DFT results

| Compound | Space group | System | experiment | Theory | Remark | Result |
|---|---|---|---|---|---|---|
| CaYTeSe (11-20) surface | #160 | 4.2 Å film | - | DFT (PBEsol) | - | surface energy σ 0.76 J/m2 |
| MgPb<sub>2</sub>S<sub>2</sub>Se (11-20) surface | #164 | 8.1 Å film | - | r²SCAN+rVV10 | - | surface energy σ 0.44 J/m2 |
| wurtzite CdSe | - | - | band gap 1.8 eV (0 K) | LDA (VWN) | - | calculated widest band gap in the vicinity of the Fermi level 0.328 eV; calculated HOMO-LUMO energy gap ΔE<sub>HL</sub> 0.328 eV |
| Sc<sub>5</sub>PS<sub>4</sub> (001) surface | #71 | 9.1 Å film | - | hybrid DFT (HSE06) | - | WF 2.96 eV |
| PtAuAg<sub>2</sub> | #12 | - | - | DFT (PBEsol) | - | lowest optical phonon frequency at Γ (imaginary shown as negative) 75.05 cm^-1 |
| InAu<sub>2</sub>SbBi<sub>2</sub> | - | (11-20)-oriented film, about 9 Å thick (on the ordered crystal's own axes), with Sn for the outermost In | - | optB86b-vdW | - | density of states within about 0.2 eV of the Fermi energy 0.470 states/eV per atom |
| Nb2MoNi | P4/mmm | (110) surface, 9.1 Å film | - | hybrid DFT (HSE06) | doubtful | density of states within about 0.2 eV of the Fermi energy 0.567 states/eV per atom |
| CrAs<sub>2</sub> | #34 | neutral vacancy on the As sublattice, 36-atom cell | - | DFT (PBEsol) | - | mean radial displacement of the defect's first coordination shell (positive outward) -0.062 angstrom; max. displacement of host atoms 0.252 angstrom |
| SrAgAl<sub>2</sub>Si | #44 | - | - | PET-MAD-S 1.6 (machine-learned potential) | without LO-TO splitting | highest Γ-point phonon frequency 372 cm^-1 |
| Y6RhIn2 | P-62m | neutral Y-on-In antisite, 27-atom cell | - | DFT (r2SCAN) | - | density of states within about 0.4 eV of the Fermi energy 1.206 states/eV per atom |
| KFeGaH<sub>6</sub> | #5 | - | - | PBEsol+DMFT | - | largest screened d-shell local moment in the paramagnetic phase 0.058 μB; instantaneous d-shell moment (maximum over sites) 1.351 μB |
| HfZrMoZn (110) surface | #99 | 4.8 Å film | - | HSE12+SOC | - | WF 4.24 eV |